| Crystal | Symmetry | Case | Theory | Remark | Result |
|---|---|---|---|---|---|
| Zn2TaN3 | Cmc21 | - | HSE06 hybrid DFT | - | lattice thermal conductivity along a at 300 K by the Boltzmann equation in HSE06 20.49 W/(m K); lattice thermal conductivity along b at 300 K by the Boltzmann equation in HSE06 21.16 W/(m K); lattice thermal conductivity along c at 300 K by the Boltzmann equation in HSE06 24.06 W/(m K); free path beyond which half of the heat is carried at 300 K by the Boltzmann equation in HSE06 115.8 nm; mean lattice thermal conductivity with one isotope of each element at 300 K by the Boltzmann equation in HSE06 22.80 W/(m K); share of the heat-carrying phonons' scattering that is by four-phonon collisions at 300 K by the Boltzmann equation in HSE06 6.3 % |
| Zr₄NbC₅ | No. 166 | - | r2SCAN meta-GGA | - | root-mean-square Fermi velocity 5.58 10⁵ m/s; plasma frequency along a 4.02 eV; plasma frequency along b 4.02 eV; plasma frequency along c 3.68 eV |
| DyMnFe | No. 74 | double counting: fixed, bands: r2scan, kelvin: 600, wavelength: 5000 | r²SCAN+DMFT at 600 K with a fixed double counting | 4f levels left out | paramagnet's gap in DMFT's optics 0.0 eV; reflectance at 5000 nm by DMFT 83 %; absorption coefficient at 5000 nm by DMFT 26.8 per μm; weight of the conductivity under 0.5 eV by DMFT, as a share of the bands' 91 %; solar absorptance of a flat surface by DMFT 36.7 %; daylight transmittance of a metal's 10 nm film by DMFT 22 % |
| Rb₂MnO₄ | No. 62 | - | r²SCAN+U | - | shear modulus 15 GPa; Young's modulus 38 GPa |